DFT results

| crystal | system | theory | remark | result |
|---|---|---|---|---|
| H-Ge(111) surface with each top Ge atom singly terminated | etch step (*Ge)3GeH + Br(g) → (*Ge)3Ge• + HBr(g) (Br• taking H), cell area 1.25 nm² | HSE06-D3(BJ)//r²SCAN+rVV10 | its k-points omit Γ, so the gap may be too wide | calculated pre-reaction bandgap of the thin slab with surface states 1.82 eV; HOMO level of the slab before the etch step (E_vac = 0) -4.87 eV; pre-reaction lowest unoccupied energy level of the slab with respect to vacuum -3.05 eV; calculated electronic gap of the thin product slab (surface states included, no gas-phase products present) 0.92 eV; E_HOMO of the reacted slab (E_vac = 0, any gas product removed) -4.88 eV; bottom of the slab's unoccupied states relative to vacuum at the end of the step, with any evolved gas removed -3.96 eV |
| β-Si3N4(10-10) surface with 4.5 NH2 groups and 4.5 NH groups per nm² | etch step (*N)2SiF2 + HF(g) + HF(g) → (*N)SiF3 + *NH + HF(g) (HF breaking the Si-N back bond, with a second HF as the proton's relay; once the site has reacted with 1 HF), cell area 1.32 nm² | r²SCAN+rVV10 | - | calculated pre-reaction bandgap of the thin slab with surface states 4.10 eV; calculated energy gap Eg of the thin slab with its surface states at the transition state 4.26 eV; calculated electronic gap of the thin product slab (surface states included, no gas-phase products present) 4.11 eV |
| H:Si(100)-2×1 with both atoms of every dimer singly terminated | reaction Si-H* + GaEt3 → Si-Et* + GaHEt2 (ligand's swap with surface hydrogen), cell area 1.18 nm² | HSE06-D3(BJ)//r²SCAN+rVV10 | its k-points omit Γ, so the gap may be too wide | calculated pre-reaction bandgap of the thin slab with surface states included 2.12 eV; E_HOMO (slab, vs. vacuum, before reaction) -5.50 eV; lowest unoccupied energy level of the starting slab with respect to vacuum -3.38 eV; calculated band gap Eg of the thin slab with surface states at the transition-state geometry 2.08 eV; calculated final-state band gap Eg of the thin slab (with surface states, without any gas-phase product) 2.11 eV; post-reaction HOMO level of the slab relative to E_vac (any gaseous by-product removed) -5.30 eV |
| otherwise H-terminated diamond(111) | reaction F* + H* → HF(g) (recombinative desorption) at two neighbouring top atoms (C-F and C-H), cell area 0.88 nm² | r²SCAN+rVV10 | a structure isn't fully relaxed; its k-points omit Γ, so the gap may be too wide | calculated final-state band gap Eg of the thin slab (with surface states, without any gas-phase product) 2.10 eV |